Computed values

SrLaPd2 (space group #59) by r2SCAN meta-GGA → volume per atom 26.6 Å^3/atom
BaPbS4(10-1) slab (space group #5) by r2SCAN meta-GGA → E_vac − E_VBM 5.08 eV
Rh2Th2O7 (space group #227) by HSE06 hybrid DFT → calculated minimum direct energy gap 3.24 eV, calculated electronic band gap Eg with SOC included 2.76 eV
Cd3Be12PoTe14 (space group #44) by r2SCAN meta-GGA → formation energy per atom -0.43 eV/atom